Simulation summary

| compound | symmetry | system | method | result |
|---|---|---|---|---|
| Ni2P3Ti4 | Amm2 | V_Ti^{0} center (site 2 of 3), 36-atom cell, from the pure elements | DFT (PBEsol) | E_f 2.25 eV |
| Au2NiSb6 | P-31m | Xe_i^{0} center, 27-atom cell | HSE06 hybrid DFT | near-Fermi-level density of states (DOS, window half-width ≈ 0.4 eV) 0.358 states/eV per atom |